Calculated properties

| compound | symmetry | system | functional | electron effective mass m* [m_e] |
|---|---|---|---|---|
| hexagonal boron nitride | - | -1.6% axial strain in the [11-20] direction | GFN1-xTB (tight binding) | 0.71 |
| monoclinic Zn4S3Te | Cm | at a pressure of 4 GPa | GLLB-SC | 0.19 |
| CdZnIn4O8 | F-43m | - | MS2 | 0.18 |
| monoclinic GeSi5N8 | Pm | (001) biaxial strain, ε∥ = -3.6%, ε⊥ = 0 | GFN1-xTB (tight binding) | 0.77 |